Crystal, Space group, System, Method, Bader charge on Be in the most stable configuration [e], "m_Be, lowest-energy state [Bohr magnetons]", Relaxation volume Ω_rel of the lowest-energy state [Å³], Shortest Be–B interatomic distance in the most stable configuration [Å]
TiB2, P6/mmm, "Be migration by the vacancy mechanism, on Ti's site, paired with a vacancy of Ti", DFT-r2SCAN, 1.66, 0, -2.0, 1.92